First-principles data

PET-OMat-S (machine-learned potential) run on FeCo2Ni (P4mm), (110) surface, 5.2 Å film finished: surface energy = 2.54 J/m²
r²SCAN+SOC run on As₂CaHgSr(010) slab (Cmc2₁), d_slab = 17.0 Å (remark: doubtful: it includes the strain energy of another functional's geometry) finished: surface energy = 0.78 J/m²
r²SCAN+D3(BJ)+SOC run on ordered Mg₀.₅Cd₀.₂₅Hg₀.₂₅Te(112̄0) slab (P3m1), d_slab = 9.2 Å (remark: doubtful: it includes the strain energy of another functional's geometry) finished: surface energy = 0.35 J/m²
PET-MAD-S 1.6 (machine-learned potential) run on TiBi4 (C2/c), (001) surface, 6.8 Å film (remark: doubtful: the cells may differ in a second way, such as a distortion that only some of them made, so their differences needn't come from the stated change) finished: surface energy = 0.21 J/m²
HISS run on Ca4PdAg (P4/mcc), (101) surface, 9.5 Å film (remark: doubtful: it includes the strain energy of another functional's geometry) finished: surface energy = 0.53 J/m²
r²SCAN+SOC run on GeLaSeY(112̄0) slab (R3m), d_slab = 6.3 Å (remark: doubtful: it includes the strain energy of another functional's geometry) finished: surface energy = 1.27 J/m²
PBEsol run on rock-salt SeSn(001) slab, d_slab = 14.9 Å finished: surface energy = 0.26 J/m²
PBEsol run on ordered InP₀.₅Sb₀.₅(100) slab (C2), d_slab = 10.9 Å finished: surface energy = 0.55 J/m²
HSE06 run on Ti (R-3m), (11-20) surface, 4.3 Å film (remark: doubtful: it includes the strain energy of another functional's geometry) finished: surface energy = 2.01 J/m² [observed: Ti (phase not stated): mean surface energy = 1.69 J/m² (at melting point)]
r²SCAN+rVV10 run on GeKNO(100) slab (Pca2₁), d_slab = 5.7 Å finished: surface energy = 1.02 J/m²
MS0 run on Cd₂PoS(110) slab (I4̄2d), d_slab = 4.4 Å (remark: doubtful: it includes the strain energy of another functional's geometry) finished: surface energy = 0.21 J/m²
r²SCAN run on Cr₂N₅Zr₃(100) slab (C2/m), d_slab = 8.8 Å finished: surface energy = 1.82 J/m²
vdW-DF2 run on Co3PtCu3 (R3m), (11-20) surface, 5.1 Å film (remark: doubtful: it includes the strain energy of another functional's geometry) finished: surface energy = 1.21 J/m²
PBEsol run on CoCu₂Sc₃(010) slab (Cmmm), d_slab = 6.7 Å finished: surface energy = 1.41 J/m²
PET-OMat-S (machine-learned potential) run on SbSc₂Te(112̄0) slab (P6₃/mmc), d_slab = 6.1 Å finished: surface energy = 0.89 J/m²
r²SCAN run on ordered Cd₀.₂Zn₀.₈Te(010) slab (Cm), d_slab = 4.3 Å finished: surface energy = 0.25 J/m²
r²SCAN run on Cs2NH5 (Cm), (010) surface, 6.6 Å film finished: surface energy = 0.17 J/m²
PET-OMat-S (machine-learned potential) run on BaLa₄(101) slab (I4/mmm), d_slab = 7.3 Å finished: surface energy = 0.56 J/m²
HSE06 run on AuRb₃Sn₄(100) slab (Pmmn), d_slab = 17.7 Å finished: surface energy = 0.24 J/m²
HSE12 run on Ga₃PdSc₄(110) slab (P4/mmm), d_slab = 11.7 Å (remark: doubtful: it includes the strain energy of another functional's geometry) finished: surface energy = 1.30 J/m²
r²SCAN run on Al₄MgY(101̄0) slab (P3̄m1), d_slab = 14.3 Å finished: surface energy = 1.07 J/m²
PET-OMat-S (machine-learned potential) run on RhSbZn(110) slab (F4̄3m), d_slab = 8.6 Å finished: surface energy = 0.81 J/m²
r²SCAN run on KLi₂SbSe₄(100) slab (I4̄2m), d_slab = 3.5 Å finished: surface energy = 0.28 J/m²
SevenNet-0 (machine-learned potential) run on Ge₄PdPt₂(101̄1) slab (R3̄m), d_slab = 10.2 Å finished: surface energy = 0.43 J/m²